DFT results

[PBEsol] triclinic K4As3PH4 [P1, triclinic]: energy of mixing from KPH and KAsH in the P1 structure = 4.069 meV/atom